Computed values

According to rev-vdW-DF2//r2SCAN+rVV10, the etch step (*Ge)GeF3 + H2O(g) → *GeH + GeF3(OH)(g) (H2O breaking the last Ge-Ge back bond; once the site has reacted with 2 F2) on Ge(110):F (1 F per top Ge) (1.36 nm² cell) (remark: r2SCAN+rVV10 missed its lab check on barriers; a higher saddle may lie on the way; the saddle covers only a later part of the step) has an activation barrier (from the adsorbed state) of 0.83 eV, a transition-state energy (relative to the separated reactants) of 0.19 eV and an overall barrier (largest rise from any state to a later one, desorption included) of 0.83 eV.
According to HSE06-D3(BJ)//r2SCAN+rVV10 with a ωB97M-V cluster correction, the reaction O-B(OEt)2* + H2O → O-B(OH)(OEt)* + EtOH (co-reactant's ligand exchange; following O-H* + B(OEt)3 → O-B(OEt)2* + EtOH; the grafted B is bonded to one O of the surface) on α-cristobalite SiO<sub>2</sub>(101) at a hydroxyl coverage of 4.9 nm⁻² (one OH per silanol Si) (1.63 nm² cell) (remark: r2SCAN+rVV10 missed its lab check on barriers) has an activation barrier (from the adsorbed state) of 0.93 eV, a transition-state energy (relative to the separated reactants) of 0.21 eV, a reverse barrier (from the adsorbed products) of 0.75 eV and an overall barrier (largest rise from any state to a later one, desorption included) of 1.04 eV.